{"formula": "ZnCd2S2Se", "sg": "P3m1", "case": "neutral F_i center, supercell size: 24 atoms", "xc": "DFT-r2SCAN", "largest host-atom relaxation distance [Å]": 0.269}
{"formula": "BaAu3Si", "sg": "I4mm", "case": "neutral Ba interstitial, 25-atom cell", "xc": "DFT-r2SCAN", "largest host-atom relaxation distance [Å]": 1.474}
{"formula": "La2HfO5", "sg": "Cmcm", "case": "neutral H interstitial, 48-atom cell", "xc": "DFT-r2SCAN", "largest host-atom relaxation distance [Å]": 0.910}
{"formula": "MoTaS2Se2", "sg": "P3m1", "case": "neutral Mo_i center, supercell size: 36 atoms", "xc": "r²SCAN+rVV10", "remark": "doubtful: the cells may differ in a second way, such as a distortion that only some of them made, so their differences needn't come from the stated change", "largest host-atom relaxation distance [Å]": 2.037}
{"formula": "Hf2Pt3Se5Te5", "sg": "P1", "case": "neutral Li interstitial, 30-atom cell", "xc": "r²SCAN+D3(BJ)", "largest host-atom relaxation distance [Å]": 0.049}
{"formula": "Al2In4P5Sb", "sg": "P1", "case": "neutral Sb_i center, supercell size: 48 atoms", "xc": "DFT-r2SCAN", "largest host-atom relaxation distance [Å]": 1.394}
{"formula": "Bi3Pd2Ba", "sg": "R-3m", "case": "neutral Bi_i center, supercell size: 24 atoms", "xc": "DFT-r2SCAN", "largest host-atom relaxation distance [Å]": 0.583}
{"formula": "Pt4TiSe5Te5", "sg": "P3m1", "case": "neutral Ti_i center, supercell size: 45 atoms", "xc": "r²SCAN+D3(BJ)", "largest host-atom relaxation distance [Å]": 2.625}
{"formula": "BiLiCs2", "sg": "Cmcm", "case": "neutral Li_i center, supercell size: 32 atoms", "xc": "DFT-r2SCAN", "largest host-atom relaxation distance [Å]": 0.706}
{"formula": "ordered Mg0.5Cd0.5S0.75Se0.25", "sg": "Cm", "case": "neutral Mg_i center, supercell size: 32 atoms", "xc": "DFT-r2SCAN", "largest host-atom relaxation distance [Å]": 0.861}
{"formula": "Cs2HgClBr3", "sg": "Immm", "case": "neutral Hg interstitial, 35-atom cell", "xc": "DFT-r2SCAN", "largest host-atom relaxation distance [Å]": 0.344}
{"formula": "Ir2BaB2", "sg": "I4/mmm", "case": "neutral C_i center, supercell size: 25 atoms", "xc": "DFT-PBEsol", "largest host-atom relaxation distance [Å]": 0.517}